compound; symmetry; case; theory; remark; result
tetragonal Cu2 La2 O2 S1 Te1; P4mm; Mn incorporated on the Cu sublattice (Mn_{Cu}); r2SCAN with HSE06 band edges; -; "(+1/0) thermodynamic transition level above the valence band edge 1.59 eV; donor ionization energy (+1/0) 0.72 eV; acceptor ionization energy (0/−1) 1.99 eV; (0/−1) thermodynamic transition level below the conduction band edge 0.31 eV"
rhombohedral Ga1 In1 O3; R-3; native O interstitial (O_{i}); HSE; -; "(+3/+2) thermodynamic transition level above the valence band edge 0.10 eV; (+3/+2) thermodynamic transition level below the conduction band edge 3.32 eV; (+2/+1) thermodynamic transition level above the valence band edge 1.01 eV; (+2/+1) thermodynamic transition level below the conduction band edge 2.41 eV; (+1/0) thermodynamic transition level above the valence band edge 1.02 eV; donor ionization energy (+1/0) 2.39 eV"
orthorhombic CsLiSO4 (lithium caesium sulphate); Pnma; N incorporated on the O sublattice (N_{O}), crystallographic site 4c, frac. coords. [0.27, 0.25, 0.73]; r2SCAN with HSE06 band edges; The perfect crystal gains by a distortion that a defect or a carrier set off in another calculation, so it is probably unstable at 0 K, and these numbers are for the undistorted form; "(+1/0) thermodynamic transition level above the valence band edge 1.33 eV; donor ionization energy (+1/0) 5.80 eV; acceptor ionization energy (0/−1) 3.30 eV; (0/−1) thermodynamic transition level below the conduction band edge 3.83 eV"
4H-carborundum; -; Mg–Be defect pair (Mg_{Si}–Be_{Si}); r²SCAN; Be_Si–Mg_Si(-4) may not be converged; (−3/−4) thermodynamic transition level above the valence band edge 2.28 eV
wurtzite AlN; P63mc; B on Al's site next to a vacancy of N; PBE0; B_Al–v_N can rearrange into a lower defect; "(+3/+2) thermodynamic transition level above the valence band edge 1.73 eV; (+2/+1) thermodynamic transition level above the valence band edge 1.79 eV; (+1/0) thermodynamic transition level above the valence band edge 5.02 eV; acceptor ionization energy (0/−1) 5.12 eV"
orthorhombic Cd2 Se1 Te2 Zn1; Cmc2_1; Se vacancy defect (Vac_{Se}); r2SCAN+rVV10 with HSE06 band edges; -; "(+2/0) thermodynamic transition level above the valence band edge 0.52 eV; (+2/0) thermodynamic transition level below the conduction band edge 1.23 eV"
kesterite Cu2ZnGeS4; I-4; Cu vacancy, site 2c at 0 0.5 0.25; r2SCAN with HSE06 band edges; -; "acceptor ionization energy (0/−1) 0.07 eV; (0/−1) thermodynamic transition level below the conduction band edge 1.83 eV"
tetragonal Pb2ZrTiO6 (lead zirconate titanate 50/50); P4mm; Zr on the Ti site (Zr_{Ti}); r2SCAN with HSE06 band edges; further charges may be stable; "(+2/0) thermodynamic transition level above the valence band edge 0.04 eV; (+2/0) thermodynamic transition level below the conduction band edge 3.44 eV"